Task: estimate the AM05 result for V₃Cu₂ (I4/mmm, #139) (at 3 GPa).
Answer: volume 12.2 A^3/atom

Task: estimate the GFN1-xTB (tight binding) result for 8H-SiC (P63mc) (+3% uniaxial strain along [1-100]).
Answer: strain energy 10.84 meV atom⁻¹ and uniaxial stress σ (positive in tension) 10.23 GPa

Q: What does DFT-HSE06 give for SrZrP2O8 (P-3m1) (remark: without LO-TO splitting)?
A: The highest-frequency Γ mode without LO–TO splitting is 1234 cm-1.

Task: estimate the DFT-PBEsol result for Ti2AlN (P63/mmc) (+1.12% shear strain between [0001] and [11-20]).
Answer: density of states N(E) averaged over approximately E_F ± 0.2 eV 0.456 states/eV per atom, strain energy 0.681 meV atom⁻¹ and σ_shear 1.520 GPa

Q: What does DFT (LDA) give for TaWRu₄Pt₂ (C2/m, #12)?
A: The formation energy per atom is -0.29 eV atom⁻¹.

Task: estimate the DFT-HSE06 result for LuGaCO (R-3m).
Answer: formation energy per atom -1.46 eV atom⁻¹

Task: estimate the DFT-HSE06 result for Nb₄Ir (I4/m, #87) (remark: without LO-TO splitting).
Answer: highest-frequency Γ mode without LO–TO splitting 271 cm-1

Task: estimate the r2SCAN+rVV10 result for CdI2-type VI2 (P-3m1) (+1.5% uniaxial strain along [1-100]).
Answer: maximum local spin moment 2.816 μB, strain energy 1.224 meV atom⁻¹ and uniaxial stress σ (positive in tension) 0.820 GPa

Q: What does DFT (LDA) give for C49 TiSi₂ (+1.5% uniaxial strain along [001])?
A: The calculated band-gap energy is 0.00 eV.
In experiments on unstrained TiSi2 (C49, Cmcm), the band gap is 0 eV (metallic, no gap).

Task: estimate the DFT-HSE06 result for YZrN₂ (C2/m, #12).
Answer: calculated band-gap energy 0.00 eV

Q: What does PET-MAD-S 1.6 (machine-learned potential) give for BaZnAlSi2 (I-4m2)?
A: The incompressibility is 63 GPa.

Task: estimate the DFT-HSE06 result for SrO₄ (C2/c, #15).
Answer: Voigt–Reuss–Hill shear modulus 20.18 GPa, VRH-averaged elastic modulus E 54.68 GPa, highest Γ-point phonon frequency of the simulation cell 1349 cm-1, VRH Poisson's ratio 0.355, longitudinal wave velocity of the polycrystalline aggregate 4.782 km s⁻¹ and polycrystalline transverse sound velocity 2.269 km s⁻¹